Calculated properties

Crystal  Symmetry  Theory  Energy of formation [eV/atom]  expt.
RaAlSi₅O₂N₇  P1  DFT (r2SCAN)  -1.77  -
Tl₂HoYSe₄  P2/m  r²SCAN+rVV10  -1.61  -
Y₂Au  Cmc2₁  DFT (r2SCAN)  -0.64  -
Ca₂AcUO₆  R3  r²SCAN+U  -3.53  -
TaFe₄Au  F4̄3m  DFT (r2SCAN)  -0.02  -
TiAgAu₂  P4/mmm  DFT (r2SCAN)  -0.30  -
Ni₇Pt₅  Pmmm  DFT (r2SCAN)  -0.08  -
HfCoSn  F4̄3m  DFT (r2SCAN)  -0.35  -
YMgPd₄Al₂  R3̄m  DFT (r2SCAN)  -0.85  -
K₂ZrV₂O₈  P3̄  DFT (r2SCAN)  -2.81  -
TaNi₂Ru  I4/mmm  DFT (r2SCAN)  -0.27  -
Ti8Mo2Os  C2/m  DFT (r2SCAN)  -0.18  -
K3AsO3Se  P21/m  DFT (r2SCAN)  -1.67  -
FeZn5  Cmmm  DFT (r2SCAN)  0.00  -
RuIrGa₂  P4/mmm  DFT (r2SCAN)  -0.43  -
C₂₄H₃₂N₁₀NiO₁₀  P1̄  r²SCAN+rVV10  -0.38  -
LaPt4Bi12  Im-3  r²SCAN+rVV10  -0.27  -
K₂UO₂(C₂O₄)(SO₄)·3H₂O  P1̄  r²SCAN+U  -1.75  -
Cu3Al  Pm-3n  DFT (r2SCAN)  -0.15  Cu3Al (phase not stated): formation enthalpy -16.8 kcal/mol (298 K)
In₈GaBi₆  R3̄  r²SCAN+rVV10  0.05  -
RbTlBe₂F₈  C2/m  DFT (r2SCAN)  -2.93  -
SrSc(BO₃)₂  R3̄  DFT (r2SCAN)  -2.91  -
Hf3Co2RhAl3  P-62m  DFT (r2SCAN)  -0.64  -
ordered Hf₀.₅Zr₀.₃₇₅Ti₀.₁₂₅  Pmm2  DFT (r2SCAN)  0.03  -